Computed values

| Formula | Symmetry | Case | Method | net spin magnetic moment per cell [μ_B] | Largest on-site spin moment [μ_B] |
|---|---|---|---|---|---|
| ZrHf<sub>3</sub>O<sub>8</sub> | Amm2 | neutral Hf vacancy (site 1 of 2), supercell of 24 atoms | r2SCAN | 4 | 0.728 |
| PtPdSe2S2 | P-1 | Br substituting for Se (next to 2 Pt and 1 Se), 12.5% Br | WC | 0.926 | 0.479 |